{"formula": "rock-salt MgSe", "sg": "Fm-3m", "xc": "DFT (PBE)", "enthalpy of formation [eV per atom]": -1.24, "measured": "formation enthalpy = -272 kJ/mol (NaCl type (B1), 298 K)"}
{"formula": "C15 CaNi2", "sg": "Fd-3m", "xc": "PET-OMat-S (machine-learned potential)", "enthalpy of formation [eV per atom]": -0.19}